At the PBEsol ΔSCF on r2SCAN+rVV10 geometries level, a surface Hf atom (bonded to 6 O, and to Cl of the adsorbate; 1.1 Å below the adsorbate-free surface's top heavy atom) beside reacted AlCl3 (split into AlCl2 (on Hf and O) and Cl (on Hf)) on bare monoclinic-phase HfO2 (001) substrate (adsorption density 0.95 nm⁻²) (remark: its lab check passed, but had no case like this; the surface is metastable, as it has a lower form; its calibration, in a metal, may not carry over; other products may be lower; less sure for a transition metal in a compound) shows a BE(Hf 4f7/2) relative to E_vac of the surface prior to adsorption (single-line experimental calibration) of 21.91 eV.